Simulation summary

Task: estimate the PBE+D3(BJ) result for a neutral vacant Se site (site 3 of 5) in In6Se5S (Cm) (calculated in a cell of 36 atoms).
Answer: mean outward displacement of first-shell atoms from the defect site -0.320 Å and maximum host-atom displacement 0.363 Å

Task: estimate the GGA-PBE result for N replacing C (next to 1 Si) in ZrSiC2 (R3m) ((0001) biaxial strain ε_∥ = +3.6% (ordered-cell indexing), 1 of 14 sublattice sites) (remark: doubtful: the moment doesn't fit the electron count, so bands are partly filled on this k-mesh).
Answer: total spin moment per cell 0.555 μ_B and maximum atom-resolved spin moment 0.037 μ_B